Crystal, Case, Method, Remark, Plane-resolved DOS at E = EF in cation plane no. 7 [per eV per cation], Plane-resolved DOS at E = EF in cation plane no. 8 [per eV per cation]
a shorted capacitor of polar (Pca21) HfO2 (001) between W(110) electrodes, "8 cation planes thick, bcc W strained to fit the film, abrupt single-domain model, polarization counted from cubic fluorite, with 1/2 O removed and 1/2 N added for each outermost cation at its top interface, polarized away from the top interface, planes counted from the interface that the polarization points away from", r2SCAN+rVV10, not checked against measurements, 0.0085, 0.24
shorted capacitor of polar (Pca21) Hf0.5Zr0.5O2 (001) on Ti-ended TiN(111) and under Ir(111), "8 cation planes thick, ordered alloy, rock-salt TiN and fcc Ir strained to fit the film, abrupt single-domain model, polarization counted from cubic fluorite, polarized away from the top interface, planes counted from the interface that the polarization points away from", r2SCAN+rVV10, not checked against measurements; the top electrode is strained by up to 6.9%; the film became distorted at an interface, 0.033, 0.28
"TiN/o-Hf0.5Zr0.5O2/TiN stack in short circuit ((001)-oriented Pca2_1 film, Ti-terminated (111) electrodes)", "8 cation planes thick, ordered alloy, rock-salt TiN strained to fit the film, abrupt single-domain model, polarization counted from cubic fluorite, polarized from bottom to top, with one O vacancy between cation planes 5 and 6 from the bottom, on a site that is threefold in the bulk, one per 79 Å², neutral cell, planes counted from the interface that the polarization points away from", r2SCAN+rVV10, not checked against measurements; the film became distorted at an interface, 0.062, 0.32
ferroelectric o-phase (Pca21) HfO2 (001) layer between two grounded Mo (110) contacts, "8 cation planes thick, bcc Mo strained to fit the film, abrupt single-domain model, polarization counted from cubic fluorite, with 1/2 O added and 1/2 H added for each outermost cation at its top interface, polarized away from the top interface, planes counted from the interface that the polarization points away from", r2SCAN+rVV10, not checked against measurements, 0.0060, 0.15
a shorted capacitor of wurtzite Al0.86Sc0.14N (0001) between Nb-ended NbN(111) electrodes, "8 cation planes thick, ordered alloy with zigzag chains of the rarer cation, rock-salt NbN strained to fit the film, abrupt single-domain model, planes counted from the interface that the polarization points away from", r2SCAN+rVV10, not checked against measurements, 0.0053, 0.024
ferroelectric o-phase (Pca21) ZrO2 (001) layer between two grounded W (110) contacts, "8 cation planes thick, bcc W strained to fit the film, abrupt single-domain model, polarization counted from cubic fluorite, with 1/2 N added for each outermost cation at its top interface, polarized toward the top interface, planes counted from the interface that the polarization points away from", r2SCAN+rVV10, not checked against measurements, 0.0045, 0.077
a shorted capacitor of polar (Pca21) Hf0.5Zr0.5O2 (001) between W(110) electrodes, "8 cation planes thick, ordered alloy, bcc W strained to fit the film, abrupt single-domain model, polarization counted from cubic fluorite, with Sc in place of all the outermost cations and 1/2 O removed for each outermost cation at its top interface, polarized away from the top interface, planes counted from the interface that the polarization points away from", r2SCAN+rVV10, not checked against measurements, 0.0086, 0.22
short-circuited NiSi2(111)/wz-Al0.67Sc0.33N(0001)/NiSi2(111) heterostructure with each electrode terminated by its Si plane, "8 cation planes thick, ordered alloy with zigzag chains of the rarer cation, fluorite-type NiSi2 strained to fit the film, abrupt single-domain model, polarized from bottom to top, with one N vacancy in the outermost layer at the top interface, one per 83 Å², neutral cell, planes counted from the interface that the polarization points away from", r2SCAN+rVV10, not checked against measurements, 0.0088, 0.045